First-principles data

[optB88-vdW] C54 TiGe2 (Fddd), -1.5% uniaxial strain along [010]: electronic DOS in a window of about ±0.2 eV centered on the Fermi energy = 0.367 states/eV per atom
[HSE06] Ni2Cu3 (Immm): electronic DOS in a window of about ±0.2 eV centered on the Fermi energy = 0.289 states/eV per atom, spin polarisation of the electronic states near the Fermi level = -22.10 %, maximum local spin moment = 0.905 Bohr magnetons
[PBEsol] Pd4Ag (R-3m): electronic DOS in a window of about ±0.2 eV centered on the Fermi energy = 1.630 states/eV per atom
[optB88-vdW] CaPdGa2Ge (I4mm): electronic DOS in a window of about ±0.2 eV centered on the Fermi energy = 0.355 states/eV per atom
[HSE06] ordered InSb0.2As0.8 (I4/mmm): electronic DOS in a window of about ±0.2 eV centered on the Fermi energy = 0.452 states/eV per atom
[optB88-vdW] BaAg2As2 (I4/mmm), +1.6% uniaxial strain along [001]: electronic DOS in a window of about ±0.2 eV centered on the Fermi energy = 0.409 states/eV per atom, E(ε) − E(0) = 0.815 meV per atom, applied uniaxial stress (σ > 0 for tension) = 0.658 GPa
[PBEsol] Pd4In3Sn2 (C2/m): electronic DOS in a window of about ±0.2 eV centered on the Fermi energy = 0.369 states/eV per atom
[vdW-DF-C09] Mg4LaIn3 (P4/mmm): electronic DOS in a window of about ±0.2 eV centered on the Fermi energy = 0.381 states/eV per atom
[PBEsol] Hf3Zr3Ta2N2 (Fmmm), on the lattice of Zr3Ti3Ta2N2: electronic DOS in a window of about ±0.2 eV centered on the Fermi energy = 0.627 states/eV per atom
[SG4] W4IrRh3 (Fmm2): electronic DOS in a window of about ±0.2 eV centered on the Fermi energy = 0.685 states/eV per atom
[r2SCAN] Mo8Cr (I4/mmm): electronic DOS in a window of about ±0.2 eV centered on the Fermi energy = 0.570 states/eV per atom
[PBEsol] CsCl-type YSb: electronic DOS in a window of about ±0.2 eV centered on the Fermi energy = 0.964 states/eV per atom
[r2SCAN] Ba2RuZnN (P4/mmm): electronic DOS in a window of about ±0.2 eV centered on the Fermi energy = 0.522 states/eV per atom, modulus of rigidity (Hill average) = 29.60 GPa, Young's modulus (Voigt–Reuss–Hill average) = 76.17 GPa, stiffness matrix element C11 = 97.90 GPa, stiffness matrix element C12 = 13.82 GPa, stiffness matrix element C13 = 26.36 GPa
[r2SCAN] Nb2TiZr2N5 (R3m), on the lattice of Cr2TiZr2N5: electronic DOS in a window of about ±0.2 eV centered on the Fermi energy = 0.342 states/eV per atom
[PBEsol] TiNb3C4 (Pmm2): electronic DOS in a window of about ±0.2 eV centered on the Fermi energy = 0.454 states/eV per atom
[PBEsol+SOC] Ir2CoNiAl4 (P4mm): electronic DOS in a window of about ±0.2 eV centered on the Fermi energy = 0.353 states/eV per atom, maximum local spin moment = 0.507 Bohr magnetons, maximum magnitude of the site-projected orbital moment = 0.020 Bohr magnetons